DFT results

We ran DFT (r2SCAN) on Ni₂CuSn (space group P6₃/mmc) and found that its mass density is 9.000 g/cm^3, its avg. NN distance rNN is 2.429 Å, its a-axis length is 4.175 Å, its c-axis length is 7.325 Å and its average Cu-site bond length (8 nearest neighbors) is 2.634 Å.
When Cr₈N (space group Fm-3m) is calculated with DFT (r2SCAN), the mass density is 7.216 g/cm^3, the avg. NN distance rNN is 2.040 Å, the a-axis length is 7.342 Å and the mean first-shell distance at the Cr site is 2.453 Å.